DFT results

| formula | space group | case | expt. | functional | remark | result |
|---|---|---|---|---|---|---|
| Sc5SnBi4 | I4/m | (110) surface, 19.8 Å film | - | r2SCAN | - | work function 4.53 eV |
| La5YP2S4 | P1 | - | - | r2SCAN | - | theoretical band gap 0.00 eV |
| Mn<sub>3</sub>Si | Pmmn | - | Mn3Si (DO3, Fm-3m): ordered moment = 0.19 μB (for Mn, A,C site) | PBEsol | doubtful | density of states within about 0.2 eV of the Fermi level 0.937 states/eV per atom; spin polarisation near the Fermi level -3.18 %; shear modulus (Hill average) 65.87 GPa; Young's modulus (Hill average) 176.0 GPa; largest spin moment on one atom 1.817 μB; Poisson's ratio (Hill average) 0.336 |
| Fr4HfTe4 | I-42m | (110) surface, 10.9 Å film | - | HSE06 | - | electron affinity 1.77 eV |
| (11-20)-oriented Co surface | P6/mmm | film thickness 9.7 Å | - | r2SCAN | - | net moment 1.79 μB per atom |
| Rb2PdO2 | Immm | - | - | HSE06 | - | theoretical band gap 3.06 eV |
| Pb3Sn3SeTe5 | P2/m | In substituting for Pb (next to 6 Te), 1 in 6 | - | HSE06 | - | substitution energy 0.48 eV |
| Au<sub>3</sub>Zr | Pmmn | - | - | r2SCAN+SOC | - | theoretical band gap 0.00 eV |
| GaPt<sub>2</sub>Si | P2<sub>1</sub>/m | neutral gallium self-interstitial (Ga<sub>i</sub>), 32 atoms/cell | - | PBEsol | - | density of states within about 0.4 eV of the Fermi level 0.213 states/eV per atom |
| (110)-oriented Y<sub>3</sub>Te<sub>2</sub>Se surface | I4/mmm | film thickness 8.9 Å | - | r2SCAN | - | surface energy 0.44 J/m² |
| RuCoAl | F-43m | neutral Al vacancy, 24-atom cell | - | PBEsol+DMFT | - | largest lasting moment of a d shell in the paramagnet 1.063 μB; largest instantaneous moment of a d shell 1.745 μB |
| Co<sub>4</sub>MnTe<sub>6</sub> | R-3 | - | - | r2SCAN | not the ground state; doubtful | bulk modulus 75 GPa |
| GaIr<sub>2</sub>Ca<sub>3</sub> | R-3c | neutral iridium self-interstitial (Ir<sub>i</sub>), 24 atoms/cell | - | HISS | - | density of states within about 0.4 eV of the Fermi level 0.345 states/eV per atom |
| RbSnSe₂S | No. 2 | - | - | RS-DDH | - | theoretical widest gap near the Fermi level 2.502 eV; theoretical gap between filled and empty levels 2.502 eV |
| (010)-oriented CrV<sub>3</sub> surface | Immm | film thickness 4.1 Å | - | r2SCAN | - | surface energy 2.87 J/m² |
| CuI<sub>2</sub>O<sub>6</sub> | P2<sub>1</sub> | fluorine on the oxygen site (F<sub>O</sub>) (site 3 of 6), 1 out of 24 | - | HLE16 | - | net spin moment of the cell 2.996 μB; largest spin moment on one atom 0.458 μB |